Zr8V (No. 139), +1.5% biaxial strain in the (001) plane by PBEsol → cell volume per atom 21.2 Å³/atom
SnPtS4 (No. 115) by optB88-vdW → cell volume per atom 22.3 Å³/atom
carbon diselenide (CSe2) (No. 64) by HSE06 (remark: doubtful: it includes the strain energy of another functional's geometry) → relative total energy (P42/mnm phase taken as zero) -7.80 meV per atom
Ag8In (No. 139) by PBEsol (remark: without LO-TO splitting) → highest phonon wavenumber at q = 0 (without LO–TO splitting) 152 cm-1
Y6LuGaO (No. 216) by r2SCAN → formation energy per atom -0.77 eV atom⁻¹
CoPdZrSi2 (No. 5) by PBEsol → formation energy per atom -0.85 eV atom⁻¹
C6Cl2N2S4 (P21/c), at 6 GPa by r2SCAN+D3(BJ) → lowest zone-centre optic mode frequency (negative when imaginary) 42.49 cm-1
Sn5S7 (P-3m1), -1.6% biaxial strain in the (0001) plane by rev-vdW-DF2 → cell volume per atom 23.1 Å³/atom